First-principles data

[PET-OMat-S (machine-learned potential)] trigonal BeZn3Te4 [P3m1], [1-100], [0001] shear strain component = +5.4%: frequency of the lowest Γ-point optical mode (negative values denote imaginary frequencies) = 34.58 1/cm
[WC] tetragonal TiVCN [P4/mmm]: frequency of the lowest Γ-point optical mode (negative values denote imaginary frequencies) = 253.0 1/cm